First-principles data

Be2RuH6 (Fm-3m) by HSE06+BSE => n at 589 nm including e–h interaction 2.905
GaAl4N5 (R3m, no. 160) by HSE06+BSE => n at 589 nm including e–h interaction 2.157
NaLiTe (F-43m) by HSE06+BSE => n at 589 nm including e–h interaction 2.604
SnZrSi2O7 (C2, no. 5), at the lattice parameters of SnZrGe2O7 by HSE06+BSE => n at 589 nm including e–h interaction 2.154
Mg7CdO8 (Cmmm, no. 65), at the lattice parameters of Mg7ZnO8 by HSE06+BSE => n at 589 nm including e–h interaction 1.851
Ba3SrHf4O12 (Amm2), +3.6% biaxial strain in the (001) plane by HSE06+BSE => n at 589 nm including e–h interaction 2.166
Ba2GeO4 (I4/mmm, no. 139), at the lattice parameters of Ba2SnO4 by G0W0+BSE => n at 589 nm including e–h interaction 2.154 [experiment: unstrained Ba2GeO4 (orthorhombic, Pnma): refractive index 1.83 (at 589 nm, least principal value)]
ScGa4AlN6 (P3m1, no. 156) by HSE06+BSE => n at 589 nm including e–h interaction 2.406